Simulation summary

r²SCAN gives Pt3Au2Cu (P-3m1) (-1% uniaxial strain along [1-100]) a lowest optical phonon at the zone centre (negative if imaginary) of 26.25 cm⁻¹.

MACE-MPA-0 (machine-learned potential) gives PrNiSi2 (Amm2) a lowest optical phonon at the zone centre (negative if imaginary) of 44.90 cm⁻¹.